Computed values

Calculations on BiUSe4 (space group C2/m) with r2SCAN+rVV10 yield an ionization potential of the 2D sheet of 6.40 eV, a monolayer EA of 5.32 eV, a monolayer thickness excluding van der Waals radii of 3.14 Å, a layer strain upon isolation from the bulk of -0.2 %, an interlayer d-spacing of the bulk of 6.13 Å and a nearest atom-pair distance across the interlayer gap of 3.84 Å.

Calculations on ordered PtTe0.5Se1.5 (space group C2/m) with r2SCAN+rVV10 yield an ionization potential of the 2D sheet of 5.40 eV, a monolayer EA of 4.37 eV, a monolayer thickness excluding van der Waals radii of 3.21 Å, a layer strain upon isolation from the bulk of -0.3 %, an interlayer d-spacing of the bulk of 5.94 Å and a nearest atom-pair distance across the interlayer gap of 3.75 Å.

Calculations on AuTiF6 (space group C2/m) with r2SCAN+U+rVV10 yield an ionization potential of the 2D sheet of 8.35 eV, a monolayer EA of 6.89 eV, a monolayer thickness excluding van der Waals radii of 2.71 Å, an interlayer d-spacing of the bulk of 3.73 Å and a nearest atom-pair distance across the interlayer gap of 2.76 Å.

With r2SCAN+rVV10, we obtain for SbP5O15 (space group P21/m) an ionization potential of the 2D sheet of 8.70 eV, a monolayer EA of 7.82 eV, a monolayer thickness excluding van der Waals radii of 11.54 Å, an interlayer d-spacing of the bulk of 7.53 Å and a nearest atom-pair distance across the interlayer gap of 2.73 Å.

With r2SCAN+rVV10, we obtain for IrF3 (space group C2/m) an ionization potential of the 2D sheet of 6.95 eV, a monolayer EA of 4.57 eV, a monolayer thickness excluding van der Waals radii of 1.99 Å, an interlayer d-spacing of the bulk of 4.23 Å and a nearest atom-pair distance across the interlayer gap of 2.83 Å.

Calculations on Ti2TeSe6 (space group C2/m) with r2SCAN+rVV10 yield an ionization potential of the 2D sheet of 5.58 eV, a monolayer EA of 5.23 eV, a monolayer thickness excluding van der Waals radii of 3.15 Å, a layer strain upon isolation from the bulk of 0.0 %, an interlayer d-spacing of the bulk of 6.22 Å and a nearest atom-pair distance across the interlayer gap of 3.50 Å.

Calculations on Bi2MgTe4 (space group R-3m) with r2SCAN+rVV10 yield an ionization potential of the 2D sheet of 5.41 eV, a monolayer EA of 3.95 eV, a monolayer thickness excluding van der Waals radii of 10.89 Å, a layer strain upon isolation from the bulk of 0.0 %, an interlayer d-spacing of the bulk of 14.17 Å and a nearest atom-pair distance across the interlayer gap of 4.12 Å.

With r2SCAN+rVV10, we obtain for Pb8O5(PO4)2 (space group C2/m) an ionization potential of the 2D sheet of 6.02 eV, a monolayer EA of 2.87 eV, a monolayer thickness excluding van der Waals radii of 13.74 Å, an interlayer d-spacing of the bulk of 14.16 Å and a nearest atom-pair distance across the interlayer gap of 2.76 Å.

With r2SCAN+rVV10, we obtain for ThTe3 (space group Cmcm) an ionization potential of the 2D sheet of 5.83 eV, a monolayer EA of 4.82 eV, a monolayer thickness excluding van der Waals radii of 7.04 Å, an interlayer d-spacing of the bulk of 10.63 Å and a nearest atom-pair distance across the interlayer gap of 4.23 Å.

With r2SCAN+rVV10, we obtain for PtSnTe4 (space group P2/m) an ionization potential of the 2D sheet of 4.99 eV, a monolayer EA of 4.80 eV, a monolayer thickness excluding van der Waals radii of 3.30 Å, an interlayer d-spacing of the bulk of 5.83 Å and a nearest atom-pair distance across the interlayer gap of 3.50 Å.

Calculations on Pb3MgBr8 (space group R-3m) with r2SCAN+rVV10 yield an ionization potential of the 2D sheet of 7.14 eV, a monolayer EA of 3.80 eV, a monolayer thickness excluding van der Waals radii of 3.51 Å, a layer strain upon isolation from the bulk of -0.5 %, an interlayer d-spacing of the bulk of 6.32 Å and a nearest atom-pair distance across the interlayer gap of 3.77 Å.

With r2SCAN+rVV10, we obtain for AuS2Br (space group C2221) an ionization potential of the 2D sheet of 6.26 eV, a monolayer EA of 4.96 eV, a monolayer thickness excluding van der Waals radii of 3.08 Å, an interlayer d-spacing of the bulk of 5.87 Å and a nearest atom-pair distance across the interlayer gap of 3.64 Å.